First-principles data

In-Zn-O in the amorphous phase (In:Zn at. ratio 2:1), O atom (bonded to 3 In; 2.70 Å from the defect) at an O vacancy holding one H (charge +1; as H on metal; the missing O was bonded to 4 In; nearest metals In at 2.1 Å, In at 2.2 Å, In at 2.6 Å, In at 3.0 Å and In at 3.5 Å) by r2SCAN (remark: not checked against measurements; a learned potential made the glass; without the cell's charged background, about 0.2 eV higher per unit of positive charge; with the core hole its sign may differ) → O 1s binding energy shift without final-state effects, relative to the O average in the defect-free film -0.04 eV, initial-state oxygen 1s core-electron binding energy minus that of the same atom without the defect 0.15 eV
α-aluminum(III) oxide, As_Al, neutral defects, 1 × 10²⁰ cm⁻³, directionally averaged by PBEsol (partly with r²SCAN force constants) + T-matrix and Boltzmann transport (remark: the same calculation in r2SCAN missed its lab check) → lattice contribution to thermal conductivity at 300 K including boundary scattering with Lb = 20 nm 10.5 W/(m K), lattice contribution to thermal conductivity at 300 K including boundary scattering with Lb = 100 nm 16.2 W/(m K), lattice contribution to thermal conductivity at 300 K including boundary scattering with Lb = 1000 nm 23.3 W/(m K)
ion-pair production in the gas phase (e + ZnFI → ZnF⁺ + I⁻ + e) by ωB97M-V//ωB97X-D3(BJ) (remark: not checked against measurements) → thermochemical threshold at 0 K 9.65 eV
wurtzite AlN alloyed with La at 25% of the cation sites, σ = 0, single SQS configuration, Al₃₆La₁₂N₄₈ by HSE06 (remark: this method missed its lab check) → computed band-gap energy (counting any defect levels) 3.14 eV
clean TiN(100), reaction [C4H9S]* + HfCl4 → Cl* + [C4H9S]HfCl3 at a full inhibitor layer of butanethiol (bound by BuSH → C4H9S* + ½ H2; 5.6 per nm²), supercell area 1.78 nm², p_gas = 10 Pa by transition-state theory on r²SCAN+rVV10 (remark: not checked against measurements; from a constrained structure, not a true saddle; the reference layer relaxed to a lower form; the top may be a constrained point on the way into the layer; with estimated vibrations) → log10 of the forward prefactor in s⁻¹ at 250 °C, with the adsorbed state as the initial state 12.0, lg(k/s⁻¹) for the reaction starting from the adsorbed state, 250 °C -13.3
BuSH adsorbed on Mo(110), with half a layer of O in threefold hollows (2×1), coverage 0.89 per nm², reacted: split into C4H9S (on Mo) and H (on Mo), 1 S-H bond opened by r²SCAN+rVV10 (remark: not checked against measurements; other products may be lower) → energy of reactive adsorption from the gas phase, negative for exothermic adsorption -2.54 eV
cubic carbon (space group Fd3̄m), Hg_C, overall spin moment 1 μB when the defect charge is -1, 0 μB when it is -2 by DD-r²SCAN (remark: such values missed their lab check) → free-to-bound emission linewidth at 0 K (electron capture in charge state -1) 0.15 eV, emission linewidth at 0 K for hole capture by the -2 charge state 0.16 eV
amorphous InGaZnO4 (cooled at 270 K/ps), O atom (bonded to 1 In, 2 Ga and 1 Zn; 3.98 Å from the defect) at interstitial H (charge -1; as a hydroxyl; nearest metals Ga at 2.3 Å, Ga at 2.8 Å, In at 3.3 Å, In at 3.3 Å and In at 3.6 Å) by r2SCAN (remark: such values missed their lab check; a learned potential made the glass; metals trap two of the electrons, and in HSE06 such forms are almost never as stable as charge +1) → ¹⁷O C_Q -1.80 MHz, quadrupole asymmetry parameter η 0.76
single gas-phase pair of neutral V and Pb atoms, state: lowest found, energy reference: free atoms by scalar-relativistic ωB97M-V (remark: not checked against measurements) → interaction potential at an internuclear distance of 0.7 Å 777.4 eV, interaction potential at an internuclear distance of 0.8 Å 465.3 eV, interaction potential at an internuclear distance of 0.9 Å 292.2 eV
gas-phase dissociation PH2(OMe) → PH(OMe) + H by PBE0-D3(BJ)//ωB97X-D3(BJ) (remark: not checked against measurements) → bond strength (BDE, 0 K) 3.16 eV
Al-terminated RuAl(100) surface with one Al atom at 5.8 Å depth replaced by F by r²SCAN+rVV10 on rescaled rev-vdW-DF2 geometries (remark: the same calculation in rev-vdW-DF2 missed its lab check on pure metals) → substitution energy of F for Al (F referenced to gas-phase HF minus ½ H₂, Al to solid Al) 6.00 eV
MeSO3H adsorbed on β-Si3N4(0001) with 6.0 NH2 and 6.0 NH per nm², molecularly adsorbed at 0.67 per nm² by r²SCAN+rVV10 (remark: at best metastable, as a reacted form is lower in r2SCAN+rVV10) → surface deformation energy 0.03 eV, deformation energy of the adsorbate 0.01 eV, adsorbate-slab interaction energy, excluding deformation energies -0.57 eV, E_ads,nl (nonlocal dispersion part of the adsorption energy) -0.23 eV
regular In-O bonding site near the all-amorphous interface of HfO₂ on In₃GaZn₂O₈, 2.3 Å into the amorphous In3GaZn2O8 from interface 1, total charge 0, reaction: among the atoms of In-O + HF, a step that breaks O-H and forms O-H by HISS + transition-state theory with a kT/h prefactor (remark: one path at one site in one model; a more direct path may be much lower; not checked against measurements) → lg(kf/s⁻¹), ZPE-corrected, at 125 °C -6.7, lg(kf/s⁻¹), ZPE-corrected, at 400 °C 1.5, common logarithm of the zero-point-corrected back-reaction rate in s⁻¹ at 125 °C -0.6, common logarithm of the zero-point-corrected back-reaction rate in s⁻¹ at 400 °C 5.1
amorphous Ga-Zn oxide (Ga:Zn = 1:5), Zn atom (bonded to 4 O; 3.95 Å from the defect) at interstitial H (charge -1; as a hydroxyl; nearest metals Zn at 2.2 Å, Ga at 2.3 Å, Zn at 2.5 Å, Zn at 2.6 Å and Zn at 2.7 Å) by r2SCAN (remark: not checked against measurements; a learned potential made the glass; metals trap two of the electrons, and in HSE06 such forms are almost never as stable as charge +1; includes a lasting rearrangement of the glass; without the cell's charged background, about 0.2 eV higher per unit of positive charge; with the core hole its sign may differ) → Zn 1s binding energy shift without final-state effects, relative to the Zn average in the defect-free film -0.06 eV, initial-state zinc 1s core-electron binding energy minus that of the same atom without the defect 0.02 eV
the reaction cyclo[CH(O)CH2CH2CHCHCH]* → cyclo[CH(O)CH2CHCHCHCH]* + H* on Ru(10-15) by RPBE//rev-vdW-DF2 (remark: not checked against measurements) → ΔE_rxn (species adsorbed separately) -0.32 eV
Si₃₆O₇₅H₆ model of amorphous SiO₂ with a 1:6 OH-to-Si ratio, reaction Si-O + H2 → Si-H + H-O of one molecule with one Si-O bond, one typical bond, r = 1.62 Å, θ(Si–O–Si) = 131°, nearest neighbors of attacked Si: 4 O, of leaving O: 2 Si by r²SCAN+rVV10 (remark: this method missed its lab check on reaction energies; the glass is a bond-switching model) → ΔE_rxn (vs. free molecule + empty glass, negative = favourable) 1.38 eV